Within r2SCAN meta-GGA, Ru<sub>Cu</sub> in Al2 Cu1 (space group No. 140) (θ phase structure, 96-site supercell) (remark: not checked against measurements) is found to have a stabilization energy relative to Ru occupying Al's site, at the Al-rich limit of 1.33 eV.